First-principles data

Crystal  Space group  Theory  Remark  Result
Al1 B1 N2  Pmmn  optB88-vdW  doubtful  hole mass (harmonic mean over directions) 1.067 m_e
ordered Cs<sub>0.5</sub>Li<sub>1.5</sub>S  P-3m1  MS2  -  bulk modulus 8 GPa